DFT results

crystal	symmetry	case	functional	aluminum-27 nuclear quadrupole coupling eQV_zz/h [MHz]	net unpaired spin inside the atomic Voronoi polyhedron [electrons]
alpha-Al$_2$O$_3$	R$\bar{3}$c	Mo-on-Al substitution, charge 0, spin 3/2, about C3 symmetry, nucleus: Al with 6 O at 1.85 to 2.00 Å, 3.53 Å from the atom with the most spin, mean of 3 alike	DD-PBE0 on HSE06 geometries	-4.30	0.004
wurtzite AlN	P6$_3$mc	complex of an Y-on-Al substitution and a Ga-on-Al substitution, charge +1, spin 1/2, about C1 symmetry, nucleus: Al with 4 N at 1.85 to 1.95 Å, 1.95 Å from the atom with the most spin	PBEsol on HSE06 geometries	9.37	0.001